1. NiSi2 (Fm-3m, #225), interstitial hydrogen atom, H2 partial pressure of 1 bar, provided no compound precipitates: r²SCAN+rVV10 on rescaled r²SCAN geometries (remark: not checked against measurements) log10 of the equilibrium concentration of dissolved H in atoms per host atom at 100 °C -25.7, log10 of the equilibrium concentration of dissolved H in atoms per host atom at 400 °C -15.8, log10 of the equilibrium concentration of dissolved H in atoms per host atom at 800 °C -10.9